Calculated properties

formula  case  functional  remark  Co solute magnetic moment [μ_B]
Co-substituted Σ5 (210)[001] STGB (Al site) of CsCl-type RuAl  areal solute density 2.51 atoms/nm²  PBEsol  the functionals differ on the solute's moment  1.36